Q: What does rev-vdW-DF2 give for CH$_2$CH$_2$OH adsorbed on the MeCp-precovered Rh(111) surface (1.9 MeCp/nm²) (periodic surface cell of 1.57 square nanometres) (remark: this method missed its lab check on clean surfaces; the clean surface's cell may differ in width)?
A: The change in adsorption energy from the clean surface (positive if weaker) is 0.14 eV.